First-principles data

ScTiFe2Re2 in Imm2 | r2SCAN (remark: doubtful) | Re–neighbour distance averaged over the 6 closest atoms 2.539 Å